First-principles data

Crystal & Symmetry & System & Functional & Minimum Li–C interatomic distance in charge state -1 [angstrom] & off-center displacement of Li (charge state -1) [angstrom] \\
\hline
4H-CSi & P6₃mc & Li_C, 2a site, CN = 4 (Si), d_avg = 1.89 Å & r²SCAN & 2.01 & 1.48 \\